{"formula": "Cu6MoO8", "sg": "Pm-3", "xc": "DFT-r2SCAN", "DOS near EF (about ±0.4 eV) [states/eV per atom]": 0.734}
{"formula": "MoZrSi2C4", "sg": "P3m1", "case": "ordered P3m1 structure with 20% unlike-atom pairs", "xc": "r2SCAN+D3(BJ)-ATM", "remark": "doubtful: the average over energy may be far from the value at the Fermi level itself, and can even change the other way", "DOS near EF (about ±0.4 eV) [states/eV per atom]": 0.320}
{"formula": "Al4CuCo5WTi", "sg": "Pmmm", "xc": "DFT-PBEsol", "DOS near EF (about ±0.4 eV) [states/eV per atom]": 0.643, "spin polarisation near the Fermi level [%]": 7.70, "maximum site-projected spin moment [μB]": 0.449}
{"formula": "Ni5CoTe8", "sg": "F-43m", "xc": "LAK", "DOS near EF (about ±0.4 eV) [states/eV per atom]": 0.575}
{"formula": "Co3NiIn12", "sg": "Amm2", "case": "at 1.5 GPa", "xc": "DFT-PBEsol", "DOS near EF (about ±0.4 eV) [states/eV per atom]": 0.436}
{"formula": "InCo6Fe5", "sg": "Immm", "case": "-1.6% isotropic strain within the (001) plane", "xc": "DFT-r2SCAN", "DOS near EF (about ±0.4 eV) [states/eV per atom]": 0.281, "spin polarisation near the Fermi level [%]": 1.63, "maximum site-projected spin moment [μB]": 3.100, "total energy per atom referenced to zero strain [meV atom⁻¹]": 8.266, "average in-plane normal stress (+ tensile, − compressive) [GPa]": -7.063}
{"formula": "Ti3Y5N8", "sg": "R-3m", "case": "uniaxial strain ∥ [1-100]: -0.8%", "xc": "DFT-HSE06", "DOS near EF (about ±0.4 eV) [states/eV per atom]": 0.219, "total energy per atom referenced to zero strain [meV atom⁻¹]": 0.902, "axial stress under uniaxial loading (tensile positive) [GPa]": -2.938}
{"formula": "ordered FeP0.25Sb0.625As0.125", "sg": "Cm", "xc": "HISS", "DOS near EF (about ±0.4 eV) [states/eV per atom]": 0.228, "spin polarisation near the Fermi level [%]": 39.11, "maximum site-projected spin moment [μB]": 2.614}
{"formula": "HfSc5N5", "sg": "C2/m", "case": "at p = 6 GPa", "xc": "mBEEF", "DOS near EF (about ±0.4 eV) [states/eV per atom]": 0.274}
{"formula": "NbMoSe4", "sg": "R3m", "xc": "r2SCAN+rVV10", "DOS near EF (about ±0.4 eV) [states/eV per atom]": 0.378}
{"formula": "ordered PtSi0.5Sn0.5", "sg": "Fdd2", "xc": "DFT-r2SCAN", "DOS near EF (about ±0.4 eV) [states/eV per atom]": 0.371}
{"formula": "SnZn5Ru6", "sg": "Cmmm", "xc": "DFT-PBEsol", "DOS near EF (about ±0.4 eV) [states/eV per atom]": 1.200, "spin polarisation near the Fermi level [%]": -7.70, "maximum site-projected spin moment [μB]": 0.413}
{"formula": "SnNiPt2", "sg": "P4/mmm", "xc": "MS1", "remark": "doubtful: the average over energy may be far from the value at the Fermi level itself, and can even change the other way", "DOS near EF (about ±0.4 eV) [states/eV per atom]": 0.512}
{"formula": "HfZrTiN3", "sg": "P2/m", "xc": "LAK", "DOS near EF (about ±0.4 eV) [states/eV per atom]": 0.340}
{"formula": "In5Ni", "sg": "I4/mcm", "case": "-0.75% isotropic strain within the (001) plane", "xc": "DFT-PBEsol", "DOS near EF (about ±0.4 eV) [states/eV per atom]": 0.360, "total energy per atom referenced to zero strain [meV atom⁻¹]": 0.393, "average in-plane normal stress (+ tensile, − compressive) [GPa]": -0.608}
{"formula": "C6I2N4Te2", "sg": "P21/c", "case": "at 6 GPa", "xc": "rVV10", "DOS near EF (about ±0.4 eV) [states/eV per atom]": 0.202}
{"formula": "Os9O10", "sg": "P-1", "xc": "DFT-HSE06", "DOS near EF (about ±0.4 eV) [states/eV per atom]": 0.384}
{"formula": "Mo3VB4", "sg": "P-1", "xc": "DFT-PBEsol", "DOS near EF (about ±0.4 eV) [states/eV per atom]": 0.509, "Hill shear modulus [GPa]": 181.4, "polycrystalline Young's modulus (Hill) [GPa]": 457.2, "highest Γ-point phonon frequency of the simulation cell [cm-1]": 765.5, "ΔE relative to the Pm configuration [meV atom⁻¹]": 5.552, "ν (Hill average)": 0.260}
{"formula": "V6Cr5Al", "sg": "Immm", "xc": "HISS", "DOS near EF (about ±0.4 eV) [states/eV per atom]": 0.632}
{"formula": "MoTiW2Te8", "sg": "Pmm2", "xc": "DFT-HSE06", "DOS near EF (about ±0.4 eV) [states/eV per atom]": 0.265}
{"formula": "Co4V3TaGe4", "sg": "P-1", "xc": "DFT-r2SCAN", "DOS near EF (about ±0.4 eV) [states/eV per atom]": 0.716, "ΔE relative to the Pm configuration [meV atom⁻¹]": 0.675}
{"formula": "Au5AgCo", "sg": "R3m", "case": "ferromagnetic (0001) sheets with alternating magnetization", "xc": "DFT-r2SCAN", "DOS near EF (about ±0.4 eV) [states/eV per atom]": 0.427, "maximum site-projected spin moment [μB]": 2.158}
{"formula": "ordered InSnSb0.25As0.75", "sg": "P-43m", "xc": "AM05", "remark": "doubtful", "DOS near EF (about ±0.4 eV) [states/eV per atom]": 0.339}
{"formula": "ordered Hf0.5Zr0.5Zn6In", "sg": "I4/mmm", "xc": "rMS-RPBEl", "DOS near EF (about ±0.4 eV) [states/eV per atom]": 0.424}